Computed values

C2 Ta2 Ti1 (space group C2/c, monoclinic)
functional: r2SCAN, harmonic
lowest optical phonon at Γ (negative if imaginary) by r2SCAN: 109 cm⁻¹
highest phonon at Γ without the LO shift by r2SCAN: 717 cm⁻¹
lowest phonon among the waves that double the cell (negative if imaginary) by r2SCAN: 40 cm⁻¹
most imaginary phonon (negative, or 0 if there is none) by r2SCAN: 0 cm⁻¹
top of the phonon spectrum by r2SCAN: 717 cm⁻¹
mean phonon frequency by r2SCAN: 364 cm⁻¹

stannite CuZn2InS4
functional: r2SCAN, harmonic
lowest optical phonon at Γ (negative if imaginary) by r2SCAN: 83 cm⁻¹
highest phonon at Γ without the LO shift by r2SCAN: 337 cm⁻¹
lowest phonon among the waves that double the cell (negative if imaginary) by r2SCAN: 58 cm⁻¹
most imaginary phonon (negative, or 0 if there is none) by r2SCAN: 0 cm⁻¹
top of the phonon spectrum by r2SCAN: 352 cm⁻¹
mean phonon frequency by r2SCAN: 202 cm⁻¹